formula & space group & method & work function [eV] \\
\hline
SnLa2O(22-1) surface & C2/c, no. 15 & DFT (r2SCAN) & 2.81 \\